Calculated properties

InZnPd₂ (Fm3̄m, No. 225); HSE; calculated VBM–CBM gap: 0.00 eV
CsBrF6 (R-3m); HSE; calculated VBM–CBM gap: 5.00 eV
barium aluminum sulfide (Cccm, No. 66); DD-r2SCANH; calculated VBM–CBM gap: 5.53 eV; vs experiment: BaAl2S4 (cubic, Pa-3): band gap 4.1 eV
AlInBaTe₄ (P4/nbm, No. 125); HSE; calculated VBM–CBM gap: 1.67 eV
BiCuBaTe₃(0 1 0) (P2₁/m, No. 11), 13.2 Å film; r²SCAN; calculated VBM–CBM gap: 0.91 eV
IrRu₃Hf₄, (100)-cut slab, about 11 Å thick ({110} on the underlying cubic axes), with Pt for the outermost Ru; GGA-PBEsol; calculated VBM–CBM gap: 0.00 eV
Sc2RhGa3 (P63/mmc), (10-10) surface, 4.5 Å film; HSE12s; calculated VBM–CBM gap: 0.00 eV
MgSc2Au2 (P4/mbm), (100) surface, 11.5 Å film; HSE; calculated VBM–CBM gap: 0.00 eV